HSEsol gives Pd₂Ni (No. 139) a net magnetic moment of 0.6 μB per atom.
optPBE-vdW gives a neutral H interstitial in RhCo2Pt (P4/mmm) (32-atom cell, from the pure elements) (remark: doubtful: it includes the strain energy of another functional's geometry) a formation energy of 0.5 eV.
HSE06 predicts that CaO₃ (No. 41) has a volume of 12 Å³ per atom.
vdW-DF3-opt1 predicts that a (10-10) film of Na₃Sr₃Sb₂Bi (thickness: approx. 14 Å, indexing: ordered cell, substitution: Ba for outermost Sr) has an ionization potential of 2.7 eV.
PET-MAD-S 1.6 (machine-learned potential) gives the (112̄0) surface of In₂Al₃P₄Sb (No. 160) (6.1-Å-thick slab) a surface energy of 0.8 J/m².
HSE06 gives ordered Mg₂In₂.₅Ga₀.₅ (No. 123) (remark: doubtful: it includes the strain energy of another functional's geometry) a formation energy of -0.1 eV per atom.
optPBE-vdW predicts that K_Cs in CsTcCl₆ (No. 166) (substituted fraction x = 1/4) (remark: doubtful: the average over energy may be far from the value at the Fermi level itself, and can even change the other way) has a density of states within about 0.4 eV of the Fermi level of 0.900 states/eV per atom.
PBEsol predicts that Se_O (site 2 of 2) in a sheet of Co₂TeO₃Cl₂ (substituted fraction x = 1/12) has a lattice constant a of 4.984 Å, a lattice constant b of 6.535 Å, a height between the outermost atoms of 8.288 Å, a mean distance from the doped site to its 3 nearest neighbours of 2.449 Å and a change in area per atom of 3.294 %.
r²SCAN gives the (100) surface of Cu₂NiAsS₄ (No. 121) (5.2-Å-thick slab) a mean distance to the nearest neighbour of 2.185 Å, a distance between the film's outermost nuclei of 4.952 Å and a shortest distance between two atoms of 2.129 Å.
HSE06 predicts that HfPdIn (No. 157) has a density of states within about 0.4 eV of the Fermi level of 0.320 states/eV per atom.
PBEsol gives Ti12Zn3Sn (Im-3m) a volume of 16 Å³ per atom.
PET-OMat-S (machine-learned potential) predicts that Al_Cd (next to 1 Se and 3 Te) in Cd₃ZnSeTe₃ (No. 25) (substituted fraction x = 1/12) has a substitution energy of 0.2 eV.
r²SCAN gives neutral Va_Pt in Pt₃In₈Ga (No. 221) (24 atoms per supercell) a mean outward shift of the defect site's first shell of neighbours of -0.051 Å and a largest shift of a host atom of 0.051 Å.
HSE06 predicts that Te_As (site 2 of 4) in ordered AlAs₀.₈Sb₀.₂ (No. 8) (substituted fraction x = 1/20) has a calculated widest gap near the Fermi level of 1.633 eV and a calculated gap between filled and empty levels of 0.000 eV.
HSE06 predicts that the (010) surface of Cs₂TeO₂F₄ (No. 12) (6.3-Å-thick slab) has a calculated smallest direct gap of 5.297 eV.
HSE06 gives the (100) surface of SrSnS₂F (No. 129) (3.9-Å-thick slab) (remark: doubtful: it includes the strain energy of another functional's geometry) a surface energy of 0.4 J/m².